Calculations on Os dissolved in ZrN [Fm3̄m] (rich limits from the elemental reference phases or the onset of spontaneous vacancy formation, neglecting secondary compound phases) with r²SCAN (remark: this method missed its lab check; this route is in doubt) yield an activation energy for Zr-vacancy-mediated diffusion at equilibrium under Zr-rich conditions, referenced to the most stable site of 5.78 eV and an equilibrium activation energy for diffusion by the Zr vacancy mechanism, relative to its most stable site (N-rich limit) of 2.45 eV.

With r²SCAN, we obtain for Cu dissolved in ZrSi₂ [Cmcm] (rich limits from the elemental reference phases or the onset of spontaneous vacancy formation, neglecting secondary compound phases) (remark: this method missed its lab check) an activation energy for Zr-vacancy-mediated diffusion at equilibrium under Zr-rich conditions, referenced to the most stable site of 10.49 eV, an equilibrium activation energy for diffusion by the Si vacancy mechanism, relative to its most stable site (Zr-rich limit) of 1.47 eV, an equilibrium activation energy for diffusion by the Zr vacancy mechanism, relative to its most stable site (Si-rich limit) of 6.53 eV and an activation energy for Si-vacancy-mediated diffusion at equilibrium under Si-rich conditions, referenced to the most stable site of 2.27 eV.